Q: What does r2SCAN give for LiPd2Pb in Fm-3m?
A: The plasma frequency ωp is 6.91 eV, the root mean square (RMS) electron velocity on the Fermi surface is 8.78 ×10⁵ m/s and the ρλ is 9.11 ×10⁻¹⁶ Ω m².

Q: What does r2SCAN+rVV10 give for Y2PCl2 in P-3m1?
A: The plasma frequency ωp is 3.53 eV, the root mean square (RMS) electron velocity on the Fermi surface is 6.88 ×10⁵ m/s, the ρλ is 27.6 ×10⁻¹⁶ Ω m², the lowest plasma frequency ωp is 0.54 eV, the maximum Drude plasma frequency is 4.30 eV and the ρ0λ along the best axis is 18.5 ×10⁻¹⁶ Ω m².

Task: estimate the r2SCAN result for LaAu4Ga in Cmcm.
Answer: plasma frequency ωp 4.56 eV, root mean square (RMS) electron velocity on the Fermi surface 6.31 ×10⁵ m/s, ρλ 15.9 ×10⁻¹⁶ Ω m², lowest plasma frequency ωp 3.44 eV, maximum Drude plasma frequency 5.43 eV and ρ0λ along the best axis 11.1 ×10⁻¹⁶ Ω m²

Task: estimate the r2SCAN result for Er2Ni3Si5 in Ibam.
Answer: plasma frequency ωp 3.34 eV, root mean square (RMS) electron velocity on the Fermi surface 5.14 ×10⁵ m/s, ρλ 24.3 ×10⁻¹⁶ Ω m², lowest plasma frequency ωp 2.68 eV, maximum Drude plasma frequency 3.71 eV and ρ0λ along the best axis 19.8 ×10⁻¹⁶ Ω m²